tetragonal BeCdGe2P4 (I-4, no. 82)
functional: hybrid DFT (HSE06)
computed widest gap near the Fermi level: 1.718 eV
computed gap between filled and empty levels: 1.718 eV

rhombohedral NbGaF6 (R-3, no. 148)
functional: DFT (PBEsol)
computed widest gap near the Fermi level: 3.243 eV
computed gap between filled and empty levels: 3.243 eV

Ni2Cu3In5 (Cm)
functional: DFT (LDA)
density of states within about 0.4 eV of the Fermi level: 0.344 states/eV per atom

hexagonal Mg2Ga (P63/mmc, no. 194), lithium at the magnesium position (LiMg), on 1 of 36 sublattice sites
functional: DFT (r2SCAN)
lattice constant a: 3.143 Å
lattice constant c: 14.17 Å
mean distance from the doped site to its 12 nearest neighbours: 3.049 Å
change in volume per atom: -0.425 %

CaLaCuTe3 (P21/m), (010) surface, 8.6 Å film
functional: hybrid DFT (HSE06)
computed smallest direct gap: 2.073 eV

trigonal SrCuO6I (P312, no. 149), (11-20)-oriented surface, 10.3 Å slab
functional: HISS
net magnetic moment: 0.11 μB per atom

rhombohedral LiFeTi2O6 (R3, no. 146), neutral oxygen vacancy defect (VO) (site 2 of 2), 40-atom supercell
functional: DFT (r2SCAN)
remark: not the ground state
net spin moment of the cell: 18 μB
largest spin moment on one atom: 3.907 μB

triclinic ordered Si0.625Ge0.375O2 (P1, no. 1)
functional: DFT (PBEsol)
energy of mixing from SiO2 and GeO2 in the C2/c structure: 7.404 meV/atom

coesite (SiO2) (C2/c, no. 15), bismuth at the silicon position (BiSi) (site 2 of 2), on 1 of 8 sublattice sites
functional: DFT (PBEsol)
net spin moment of the cell: 1 μB
largest spin moment on one atom: 0.199 μB

rhombohedral HfSeHBr (R3m, no. 160), sheet, 1 monolayer
functional: BEEF-vdW
remark: doubtful
ionization potential: 6.40 eV

Sr2ZnGa3Al4 (P-4m2), Cd substituting for Ga (4-fold site), 1 in 12
functional: r2SCAN+SOC
density of states within about 0.4 eV of the Fermi level: 0.241 states/eV per atom

tetragonal Y4Rh3Bi8 (P-4m2, no. 115), neutral yttrium-on-rhodium antisite (YRh) (site 2 of 3), 30-atom simulation cell, with respect to the elemental phases
functional: SevenNet-0 (machine-learned potential)
formation energy: 0.61 eV

orthorhombic ordered Cd0.25Hg0.75Te (Pmn21, no. 31), silver at the mercury position (AgHg) (site 2 of 2), on 1 of 12 sublattice sites
functional: hybrid DFT (HSE06)
computed widest gap near the Fermi level: 0.412 eV
computed gap between filled and empty levels: 0.000 eV

monoclinic ordered Hg0.6Zn0.4Se0.4Te0.6 (Cm, no. 8), (010)-oriented surface, 4.3 Å slab
functional: DFT (r2SCAN)
mean distance to the nearest neighbour: 2.524 Å
distance between the film's outermost nuclei: 3.038 Å
shortest distance between two atoms: 2.367 Å

Ag2Cu3 (I4/mmm), (101) surface, 8.2 Å film
functional: DFT (PBEsol)
computed band gap: 0.00 eV

monoclinic PtTeCl2 (P21/m, no. 11), bismuth at the platinum position (BiPt), on 1 of 8 sublattice sites
functional: B3LYP
computed widest gap near the Fermi level: 1.310 eV
computed gap between filled and empty levels: 1.310 eV
net spin moment of the cell: 1 μB
largest spin moment on one atom: 0.381 μB

tetragonal W2FeB2 (P4/mbm, no. 127), nickel at the iron position (NiFe), on 1 of 6 sublattice sites
functional: DFT (PBEsol)
substitution energy: 0.12 eV

orthorhombic FeGaGe (Fddd, no. 70), (010)-oriented surface, 8.5 Å slab
functional: HSE12s
remark: doubtful
work function: 4.01 eV

monoclinic NaYO2 (C2/c, no. 15), neutral interstitial hydrogen atom (H_{i}), 32-atom simulation cell, with respect to the elemental phases
functional: hybrid DFT (HSE06)
remark: doubtful: it includes the strain energy of another functional's geometry
formation energy: 2.76 eV

hexagonal Ca3CoIn3Sn2 (P-62m, no. 189), cadmium at the tin position (CdSn), on 1 of 6 sublattice sites
functional: DFT (r2SCAN)
lattice constant a: 7.992 Å
lattice constant c: 3.983 Å
mean distance from the doped site to its 9 nearest neighbours: 3.164 Å
change in volume per atom: -0.334 %

orthorhombic WP2 (Cmc21, no. 36)
functional: HSE12s+SOC
density of states within about 0.4 eV of the Fermi level: 0.130 states/eV per atom

orthorhombic Mg6Sn5Bi (Immm, no. 71), (001)-oriented surface, 21.7 Å slab
functional: r2SCAN+D3(BJ)
work function: 3.85 eV

trigonal Na2TiF6 (P-31m, no. 162), neutral titanium-on-sodium antisite (TiNa), 27-atom supercell
functional: DFT (r2SCAN)
remark: doubtful
mean outward shift of the defect site's first shell of neighbours: -0.275 Å

VCr (Imma)
functional: OFR2
density of states within about 0.2 eV of the Fermi level: 0.799 states/eV per atom
mean Fermi velocity: 4.000 10⁵ m/s

tetragonal Ag9In2Ga (P4/mmm, no. 123), neutral indium vacancy defect (VIn), 24-atom simulation cell, with respect to the elemental phases
functional: SCAN+rVV10
remark: doubtful: it includes the strain energy of another functional's geometry
formation energy: 1.06 eV

monoclinic NaAlSe2 (C2/m, no. 12), (001)-oriented surface, 16.9 Å slab
functional: HISS
remark: doubtful: it includes the strain energy of another functional's geometry
surface energy: 0.48 J/m²

cubic HgF2 (Fm-3m, no. 225), indium at the mercury position (InHg), on 1 of 16 sublattice sites
functional: hybrid DFT (HSE06)
remark: doubtful: it includes the strain energy of another functional's geometry
substitution energy: -3.56 eV

cubic Ag3AsSe4 (P-43m, no. 215), silicon at the arsenic position (SiAs), on 1 of 4 sublattice sites
functional: DFT (r2SCAN)
lattice constant a: 5.918 Å
mean distance from the doped site to its 4 nearest neighbours: 2.292 Å
change in volume per atom: -0.951 %

trigonal Sr2Zn6Sn3 (P31m, no. 157), neutral strontium-on-tin antisite (SrSn), 33-atom simulation cell, with respect to the elemental phases
functional: PET-OMat-S (machine-learned potential)
formation energy: 1.07 eV

monoclinic Sr2LaLuF10 (C2, no. 5)
functional: DFT (PBEsol)
remark: doubtful
hole mass (harmonic mean over directions): 5.721 m_e

trigonal Cd3STe2 (P3m1, no. 156), (11-20)-oriented surface, 8.9 Å slab
functional: HISS
ionization potential: 6.24 eV

TiVCSi (Pmm2), neutral V-on-Ti antisite (12-fold site), 32-atom cell, from the pure elements
functional: DFT (r2SCAN)
formation energy: 0.41 eV